crystal	space group	method	compression modulus [GPa]
AgPt3Cu2Al2	Fmmm	DFT (PBEsol)	198